compound	space group	functional	unit cell dimension a [Å]	unit-cell edge length b [Å]	c [Å]	mass density [g/cm3]	mean distance to the closest neighbouring atom [Å]	β (conventional cell) [deg]
InNbO2S2	P2_1	PBEsol	5.748	5.685	5.808	5.343	2.166	95.65